Al3Sc (space group Pm-3m), I trapped at a vacancy of Sc, I next to 3 Sc and 9 Al, one Al atom moved from its own site to a site of Sc by DFT (r2SCAN) → shortest I-Sc distance 2.90 Å, shortest I-Al distance 3.02 Å, distance of I from the nearest ideal Al site (a vacated one) 0.01 Å